Computed values

DD-RSH-CAM gives Sn on Se's site in MgZn7Se8 (F-43m) (an ordered alloy, on the 16e site with 4 Zn neighbours at a mean 2.47 Å) a zero phonon line (hole capture at charge 0) of 1.64 eV, a relaxation energy (hole capture at charge 0) of 0.37 eV, a mean phonon energy (hole capture at charge 0) of 23 meV, a lower bound on the Huang Rhys factor (hole capture at charge 0) of 16.3, a classical barrier to nonradiative capture (hole capture at charge 0) of 1.07 eV and an emission peak if radiative (hole capture at charge 0) of 1.26 eV.
r2SCAN+rVV10 predicts that the etch step (*Si)2(*SiH)Si• + CF3I(g) → (*Si)2(*SiH)SiI + CF3(g) (the dangling bond taking I from CF3I) on (100) silicon with a 2×1 dimer reconstruction and every dimer atom singly H-terminated (1.18 nm² cell) has a length of the new Si-I bond in the product of 2.48 Å.
rev-vdW-DF2//r2SCAN+rVV10 predicts that the etch step (*Ge)2(*GeH)Ge• + Cl2(g) → (*Ge)2(*GeH)GeCl + Cl(g) (the dangling bond taking Cl from Cl2) on (100) germanium with a 2×1 dimer reconstruction and every dimer atom singly H-terminated (1.28 nm² cell) (remark: not checked against measurements; without the halogen atom's spin-orbit coupling) has an adsorption energy before reaction (negative if bound) of -0.38 eV.
r2SCAN on r2SCAN+rVV10 geometries gives intact adsorbed MoOCl4 on bare monoclinic HfO2(-111) (coverage 0.76 per nm²) a shift of the vacuum level by the adsorbate (relative to the adsorbate-free surface) of 0.69 eV.
HSE gives P on O's site in alpha-NbO2 (I41/a) (on the 16f site with 3 Nb neighbours at a mean 2.04 Å) (remark: a lower state may be missing; not checked against measurements) a highest stable charge of 1 e and a lowest stable charge of -1 e.
LAK on r2SCAN geometries gives an O atom (bonded to 1 In and 3 Zn at 1.93 to 2.14 Å) in amorphous In-Zn-O with In:Zn = 1:2 (defect-free, quenched sample 6) (remark: such values missed their lab check; a learned potential made the glass) a quadrupole coupling C_Q of ¹⁷O of 2.16 MHz.
rev-vdW-DF2 predicts that the band of the antisymmetric deformation of CH3 bonded to In (4 modes per cell) at the reacting site after the step InMe3 → InMe2* + Me* on pristine Ru(0001) slab (1.0 nm² cell) (remark: such values missed their lab check in r2SCAN+rVV10; the product may have lower forms) has a harmonic wavenumber (intensity-weighted mean) of 1387 cm-1.
r2SCAN+rVV10 gives the band of the rock of CH3 bonded to Ga (the lower in wavenumber of 2 such; one mode per cell) at the reacting site after the step GaMe3 → GaMe2* + Me* on pristine Mo(110) slab (1.1 nm² cell) (remark: not checked against measurements; the product may have lower forms) an infrared intensity (per cell, field normal to the surface) of 0.0 km/mol.
DD-PBE0 on HSE06 geometries predicts that interstitial Pt in wurtzite GaN (P63mc) (charge +1, spin 1/2, about C1 symmetry, nucleus: Pt with 3 N at 1.95 to 2.45 Å and 5 Ga at 2.23 to 2.67 Å, part of the defect and with the most spin) (remark: transition-metal guests' couplings missed their lab check; the orbital term is left out, and may be large) has an axial ¹⁹⁵Pt hyperfine coupling b (A∥ = a + 2b) of -175 MHz.
r2SCAN with semicore states gives a Zn atom (bonded to 5 O at 1.97 to 2.26 Å) in amorphous indium gallium zinc oxide with an atomic ratio of In:Ga:Zn = 1:1:2 (defect-free, quenched sample 8) (remark: such values missed their lab check; a learned potential made the glass) a quadrupole coupling C_Q of ⁶⁷Zn of 28.6 MHz.
harmonic transition-state theory on r2SCAN+rVV10//rev-vdW-DF2 gives SiH₃CH₃* → SiH₂CH₃* + H* on Co/Si-terminated CoSi(100) with 1.9 EtCp/nm² preadsorbed (1.56 nm² cell) (remark: the same calculation in rev-vdW-DF2 missed its lab check on clean surfaces' barriers; the slab's lower magnetic state isn't used) a log10 of the backward rate constant in s⁻¹ (300 °C, per site at unit coverages) of 8.6 and a log10 of the reaction probability per collision from the gas (300 °C, if the layer doesn't block it) of 0.0.
r²SCAN predicts that N trapped at a vacancy of C in Ti2AlC (P63/mmc) (N next to 6 Ti) (remark: rough, from a coarse k-mesh) has a relaxation volume of -4.1 Å³.
r2SCAN+rVV10 gives an O atom (bonded to H and C) of intact adsorbed EtCOOH on pristine cobalt (0001) substrate (coverage 1.19 per nm²) a bond length O-H of 1.00 Å, a bond length O-C of 1.31 Å and a height above the adsorbate-free surface's top heavy atom of 3.1 Å.
rev-vdW-DF2 predicts that the band of the Si-O stretch of OH bonded to Si (one mode per cell) at the reacting site after the step La-O-H* + Hf(NMe2)4 → La-O-Hf(NMe2)3* + HNMe2 (earlier: LaCp3 binds at O-H and loses Cp as CpH, then H2O replaces the grafted group's Cp with OH, releasing CpH (twice)) on Q³ α-cristobalite SiO₂(101) surface (4.9 SiOH nm⁻²) (1.6 nm² cell) (remark: such values missed their lab check in r2SCAN+rVV10; other bonds also changed, which the equation doesn't show; the product may have lower forms) has a harmonic wavenumber of 866 cm-1.
HSE predicts that the complex formed by Si-site vanadium and Si-site As in 4H-SiC (P6₃mc) (on the hexagonal site of Si and the quasi-cubic site of Si, net spin 0 μB at charge +2 and 1 μB at charge +1) (remark: the pair isn't bound at some charges; such barriers missed their lab check, and real ones can be far lower) has a classical capture barrier from the configuration-coordinate curves (hole capture at charge +1) of 0.04 eV and a Marcus capture barrier (hole capture at charge +1) of 0.04 eV.
transition-state theory on r2SCAN+rVV10 predicts that the reaction C2H4(g) → C2H4* (addition to dangling bonds; one C atom bonds to the bare site) at a bare C atom on diamond (110) (H-terminated apart from the reacting site) (a neighbouring C bears H, 1.07 nm² cell) (remark: this method missed its lab check on barriers) has a log10 of the rate of crossing the barrier in s⁻¹ (from the gas at 1 Torr, per free site, 700 °C) of -0.1, a log10 of the rate of crossing the barrier in s⁻¹ (from the gas at 1 Torr, per free site, 900 °C) of 0.3 and a log10 of the rate of crossing the barrier in s⁻¹ (from the gas at 1 Torr, per free site, 1100 °C) of 0.6.